DFT results

Within optB88-vdW, a substitutional Ti impurity at the Sc site (site 1 of 2) in Sc3In2N5 [#12] (1/9 substitution) (remark: doubtful: it includes the strain energy of another functional's geometry) is found to have a substitutional energy of 1.59 eV. A substitutional Pb impurity at the Ga site in zinc-blende gallium antimonide (1/16 substitution) was studied in PBE+D3(BJ) (remark: doubtful: it includes the strain energy of another functional's geometry), where its substitutional energy equals 1.25 eV. Within PBE+D3, Hg substituting for Al (3-fold site) in Al2NP [P3m1] (under -0.5% of biaxial strain in the (0001) plane (on the ordered crystal's own axes), 1 in 18) (remark: doubtful: it includes the strain energy of another functional's geometry) is found to have a substitutional energy of 1.92 eV. A substitutional Si impurity at the Ge site (next to 4 Sn) in SnGe2 [#156] (1/16 substitution) was studied in r2SCAN+rVV10 (remark: doubtful: it includes the strain energy of another functional's geometry), where its substitutional energy equals 0.23 eV. Within LDA, a substitutional Bi impurity at the Sb site (next to 3 Co and 1 Ni) in Mn2CoNiSb2 [#160] (1/8 substitution) (remark: doubtful: it includes the strain energy of another functional's geometry) is found to have a substitutional energy of 0.99 eV. A substitutional Mn impurity at the Mo site (next to 4 Mo and 4 W) in WMo2 [#12] (1/24 substitution) was studied in r²SCAN (remark: doubtful: it includes the strain energy of another functional's geometry), where its substitutional energy equals 0.55 eV. Within SevenNet-l3i5 (machine-learned potential), a substitutional S impurity at the Te site (site 2 of 3) in WMoSeTe3 [#164] (1/18 substitution) (remark: doubtful: it includes the strain energy of another functional's geometry) is found to have a substitutional energy of -0.79 eV. Co substituting for Zn in Mg3ZnN [R-3m] (1 in 7) was studied in PET-OMat-S (machine-learned potential), where its substitutional energy equals 1.40 eV. A substitutional Pb impurity at the Ga site (site 3 of 3) in Ga3AlAs2P2 [#1] (1/12 substitution) was studied in r2SCAN+rVV10 (remark: doubtful: it includes the strain energy of another functional's geometry), where its substitutional energy equals 2.27 eV. A substitutional Cl impurity at the N site in titanium nitride [#139] (1-in-16 doping, with -1% equibiaxial strain parallel to (001)) was studied in PBEsol, where its substitutional energy equals 4.59 eV. A substitutional P impurity at the C site in Zr4Al2CN [#164] (1/4 substitution) was studied in MACE-MPA-0 (machine-learned potential), where its substitutional energy equals 0.37 eV. Within optB88-vdW, a substitutional P impurity at the C site (next to 3 Nb and 1 Si) in NbSiC2 [#160] (1/14 substitution) (remark: doubtful: it includes the strain energy of another functional's geometry) is found to have a substitutional energy of 0.47 eV. Within PBEsol, a substitutional Y impurity at the Ba site in Ba3Ac [#194] (1/18 substitution) is found to have a substitutional energy of 0.49 eV. B substituting for C in Hf3CN2 [C2/m] (1 in 5) was studied in PET-OMat-S (machine-learned potential), where its substitutional energy equals 0.75 eV. Within PET-OMat-S (machine-learned potential), a substitutional S impurity at the P site in TiAgZn3P4 [#215] (1/16 substitution) is found to have a substitutional energy of -1.58 eV. A substitutional Cd impurity at the Al site in A15 V3Al (1/8 substitution) was studied in SevenNet-l3i5 (machine-learned potential), where its substitutional energy equals 1.47 eV. Within PBEsol, Pb substituting for Sb in AuSb2 [Pa-3] (1 in 16) is found to have a substitutional energy of 0.17 eV. Within PBEsol, Zn substituting for Ga in Zr2Ga [I4/mcm] (1 in 8) is found to have a substitutional energy of 1.07 eV. Within PBE, a substitutional Sb impurity at the Si site (site 1 of 2) in GeSi2N4 [#9] (1/8 substitution) (remark: doubtful) is found to have a substitutional energy of 5.21 eV. Within r²SCAN, a substitutional Cl impurity at the C site in zirconium carbosulfide MAX phase (1/8 substitution) is found to have a substitutional energy of 2.47 eV. Within WC, a substitutional C impurity at the N site in molybdenum mononitride [#194] (1/16 substitution) (remark: doubtful: it includes the strain energy of another functional's geometry) is found to have a substitutional energy of 0.93 eV. Within LDA, a substitutional Al impurity at the Cd site in SnCdSe2 [#123] (1/8 substitution) is found to have a substitutional energy of -0.20 eV. Within PET-OMAD-S (machine-learned potential), N substituting for C in Pb2CGe [R3m] (1 in 7) is found to have a substitutional energy of -1.30 eV. Within PBE, Pb substituting for Ga in InGaP2 [Pmn21] (under -2.25% of biaxial strain in the (001) plane, 1 in 8) is found to have a substitutional energy of 2.20 eV.